{"formula": "cubic Ta3Ti", "sg": "Fm-3m, #225", "xc": "GGA-PBE", "near-Fermi-level density of states (DOS, window half-width ≈ 0.4 eV) [states/eV per atom]": 1.603, "alloy formation energy referenced to the Im-3m phases of tantalum and titanium [meV/atom]": 22.45}
{"formula": "B2 AuZn", "sg": "Pm-3m", "xc": "GGA-PBE", "near-Fermi-level density of states (DOS, window half-width ≈ 0.4 eV) [states/eV per atom]": 0.240}